| compound | space group | system | method | remark | result |
|---|---|---|---|---|---|
| Ta3Te5 | P21/m | - | r2SCAN+rVV10 | - | formation energy -0.4 eV per atom |
| CaMnBeP2 (103) surface | P4/nmm | - | DFT (r2SCAN) | - | ionization potential 3.6 eV |
| WSe5 | P1 | - | r2SCAN+rVV10 | - | density 6.63 g/cm³; energy above competing phases 25 meV/atom; cohesive energy 3.93 eV/atom |
| BaCo2NbN3 | Pmc21 | - | DFT (r2SCAN) | - | density 6.67 g/cm³; energy above competing phases 110 meV/atom; cohesive energy 5.26 eV/atom; states at Fermi level 0.18 per eV per atom |
| Zn2Co3IrS8 | P4332 | - | hybrid DFT (HSE06) | - | calculated least direct gap 1.92 eV; calculated band gap with spin-orbit coupling 1.80 eV |
| Be23Si5N22 | Pm | - | DFT (r2SCAN) | - | density 2.95 g/cm³; energy above competing phases 36 meV/atom; cohesive energy 5.58 eV/atom |
| La2NiN2 | I4/mmm | (110) surface, no spin | DFT (r2SCAN) | - | surface energy 0.9 J/m² |
| Cu2Zn3S4 | Cm | - | r2SCAN+rVV10 | - | calculated band gap 0.0 eV |
| WAsO4 | P21 | - | r2SCAN+rVV10 | - | density 6.25 g/cm³; energy above competing phases 34 meV/atom; cohesive energy 5.69 eV/atom; states at Fermi level 0.05 per eV per atom |
| MnGe2 | P4/mmm | no spin | DFT (r2SCAN) | - | density 7.59 g/cm³; cohesive energy 3.47 eV/atom; states at Fermi level 1.124 per eV per atom |
| PtSeO5 | P21/c | - | r2SCAN+rVV10 | - | volume 10 Å³ per atom |
| Ba3RhNb4O15 | P4/mbm | - | DFT (r2SCAN) | the magnetic order is undecided | largest atomic moment 0.45 μB; magnetisation 0.04 T; size of the spin polarisation at Fermi level 100 %; lead of parallel spins over the best other order 0.0 meV per magnetic atom |